{"compound": "Ag4SO", "space_group": "P-43m", "method": "PBE", "bulk modulus B [GPa]": 56}
{"compound": "SrFe2O3 (strontium iron oxide)", "space_group": "Cmmm", "system": "(100) slab, 5.8 Å film", "method": "PBEsol", "workfunction [eV]": 3.16}
{"compound": "MgCd5Se3Te3", "space_group": "P3m1", "system": "P_Te (next to 3 Cd and 1 Mg), 1 in 9", "method": "PBEsol", "ΔE_sub [eV]": 1.41}
{"compound": "half-Heusler LuPtBi", "system": "Ni_Pt, 12.5% Ni", "method": "PBEsol", "density of states N(E) averaged over approximately EF ± 0.4 eV [states/eV per atom]": 0.100}
{"compound": "In4Sb3As", "space_group": "P-43m", "system": "neutral As vacancy, 32-atom cell, from the pure elements", "method": "LDA", "remark": "doubtful: it includes the strain energy of another functional's geometry", "formation energy [eV]": 2.82}
{"compound": "EuGaAl2As (europium gallium aluminum arsenide)", "space_group": "P3m1", "system": "(11-20) slab, 4.2 Å film", "method": "PBEsol", "⟨dNN⟩ [Å]": 2.616, "film thickness measured between the outermost atomic centers [Å]": 2.881, "minimum interatomic distance [Å]": 2.492}
{"compound": "La2NP", "space_group": "R-3m", "system": "Ca_La, 1 in 14", "method": "PBE", "density of states N(E) averaged over approximately EF ± 0.4 eV [states/eV per atom]": 0.234}
{"compound": "Hf2SSe2Te", "space_group": "Pm", "method": "PBE+D3(BJ)", "lattice parameter a [Å]": 6.295, "unit-cell edge length b [Å]": 3.726, "lattice parameter c [Å]": 6.456, "density ρ [g/cm3]": 7.399, "⟨dNN⟩ [Å]": 2.635, "angle β between the conventional lattice vectors a and c [deg]": 90.72}
{"compound": "Ga2AlP3 (gallium aluminum phosphide)", "space_group": "P3m1", "system": "neutral F_i, 24-atom cell, from the pure elements", "method": "PBE", "formation energy [eV]": -1.68}
{"compound": "Ga3P2As", "space_group": "Imm2", "system": "(010) slab, 17.8 Å film", "method": "RPBE", "valence band maximum below the vacuum level [eV]": 5.06}
{"compound": "MnAlGe (manganese aluminum germanide)", "system": "(100) film, about 10 Å thick, with Na for the outermost Mn", "method": "PBE", "⟨dNN⟩ [Å]": 2.587, "thickness d from the bottommost to the topmost atom [Å]": 10.87, "nearest-neighbour separation between a substitutional atom and the host film [Å]": 2.911}
{"compound": "rock salt nickelous oxide", "system": "(001) slab, 6.1 Å film", "method": "PBE", "remark": "doubtful", "density of states N(E) averaged over approximately EF ± 0.2 eV [states/eV per atom]": 0.970}
{"compound": "ordered Hf0.5Zr0.5Se0.5S1.5", "system": "sheet", "method": "PBE", "EA [eV]": 5.16}
{"compound": "Si4Ge3C", "space_group": "P-43m", "method": "PBE", "bulk modulus B [GPa]": 92}
{"compound": "PaSb2 (protactinium diantimonide)", "space_group": "P4/nmm", "method": "PBEsol", "remark": "without LO-TO splitting", "ω_max(Γ) [cm⁻¹]": 165}
{"compound": "MgRuN2 (magnesium ruthenium nitride)", "space_group": "R3m", "system": "(11-20) slab, 4.9 Å film", "method": "r²SCAN+rVV10", "calculated energy band gap [eV]": 0.00}